CdSb2 [Pna21] was studied in GAM, where its hole eff. mass (directional harmonic avg.) equals 0.385 m₀ and its highest Γ-point phonon frequency of the simulation cell equals 163.9 cm-1.
Within SevenNet-0 (machine-learned potential), Zr2CdC (zirconium cadmium carbide) [#194] is found to have an incompressibility of 115 GPa.
ordered Mg0.75Zn0.25O [#187] (+3% uniaxial strain along [11-20]) was studied in WC, where its calculated band gap equals 2.3 eV.
Cl1 O2 Rb1 [#63] (+3.6% shear strain between [001] and [100]) was studied in CHGNet 0.3.0 (machine-learned potential), where its E(ε) − E(0) equals 0.667 meV per atom and its shear stress equals 0.251 GPa.